Computed values

Within HSE06 ΔSCF on r²SCAN+rVV10 geometries, an O atom (in Cl2H2MoNO; bonded to Mo) of the adsorbed product of the step O-MoOCl3* + NH3 → O-MoOCl2(NH2)* + HCl (earlier: MoOCl4 binds at O-H and loses Cl as HCl) on α-cristobalite SiO2 (101) with silanol number αOH = 4.9 nm⁻² (single silanols) (surface coverage 0.61 nm⁻²) (remark: its lab check passed, but had no case like this; the product may have lower forms) is found to have an EB(O 1s) (adsorbate-free surface E_vac = 0, calibrated to one experimental line) of 538.19 eV and an O 1s CLS relative to the substrate component of 0.24 eV.